DFT results

- aqueous conversion of [Pb(C4H5O6)(H2O)4]⁺ (roughly square pyramidal, singlet, ligand bound by 1 carboxyl O, protonated at alcohol O ×2 and carboxyl O) to [Pb(C4H5O6)(H2O)3]⁺ (seesaw, singlet, ligand bound by 1 carboxyl O, protonated at alcohol O ×2 and carboxyl O), balanced by liquid water; ligand, in any protonation state: L-tartrate: PBE0-D3(BJ)/SMD//B3LYP-D4 with no outer waters (remark: not checked against measurements) standard Gibbs energy change at 25 °C 0.4 kJ/mol
- aqueous conversion of [Y(C6H4O7)(H2O)5]⁻ (dodecahedral, singlet, ligand bound by 1 alcohol O and 2 carboxyl O) to [Y(C6H5O7)(OH)(H2O)3]⁻ (capped trigonal prismatic, singlet, ligand bound by 1 alcohol OH and 2 carboxyl O, protonated at coordinated alcohol O), balanced by liquid water; ligand, in any protonation state: citrate: LC-ωPBE-D3(BJ)/SMD//B3LYP-D4 with no outer waters (remark: not checked against measurements) standard Gibbs energy change at 25 °C -10.7 kJ/mol
- aqueous conversion of [Ge(C6H5O7)]⁻ (distorted trigonal pyramidal, singlet, ligand bound by 1 alcohol O and 2 carboxyl O, protonated at carboxyl O) to [Ge(C6H6O7)(OH)]⁻ (trigonal pyramidal, singlet, ligand bound by 1 alcohol O and 1 carboxyl O, protonated at carboxyl O ×2), balanced by liquid water; ligand, in any protonation state: citrate: r2SCAN-D4/SMD//B3LYP-D4 with no outer waters (remark: not checked against measurements) standard Gibbs energy change at 25 °C 16.0 kJ/mol
- aqueous conversion of [Ce(C5HF6O2)(H2O)6]²⁺ (square antiprismatic, doublet, ligand bound by 2 carbonyl O) to [Ce(C5HF6O2)(H2O)5]²⁺ (pentagonal bipyramidal, doublet, ligand bound by 2 carbonyl O), balanced by liquid water; ligand, in any protonation state: hexafluoroacetylacetonate: ωB97M-V/SMD//B3LYP-D4 with no outer waters (remark: not checked against measurements) standard Gibbs energy change at 25 °C 13.4 kJ/mol